DFT results

Within HSE06, a (001)-oriented surface of Fe2 Pd5 (C2/c) (3.5-Å-thick slab) is found to have a theoretical E_gap of 0.0 eV.
ScNi2Pt3 (Cmmm) was studied in MACE-MPA-0 (machine-learned potential), where its formation enthalpy equals -0.5 eV atom⁻¹.
BaSr3Ca2Tc2O12 (P-4) was studied in MS1, where its mean density of states in a window of roughly ±0.4 eV centred on EF equals 0.541 states/eV per atom.
As1 O5 Ta1 (P4/n) was studied in PBEsol (remark: doubtful), where its harmonic mean of the directional hole effective masses equals 3.134 mₑ.
Within r2SCAN+SOC, A15 Nb3Ge is found to have a mean density of states in a window of roughly ±0.4 eV centred on EF of 1.031 states/eV per atom.
A (001) film of Ti2Rh3 (about 8 Å thick, with Ni for the outermost Rh) was studied in HISS, where its mean density of states in a window of roughly ±0.2 eV centred on EF equals 0.810 states/eV per atom.
As substituting for N (next to 1 Al and 3 In) in InAlN2 (R3m) (1 in 16) was studied in r2SCAN+D3(BJ)-ATM, where its substitution energy E_sub equals 4.1 eV.
Neutral C_i in Ga1 Ir7 (Fm-3m) (32 atoms per supercell) was studied in r2SCAN, where its max. displacement of host atoms equals 0.240 Å.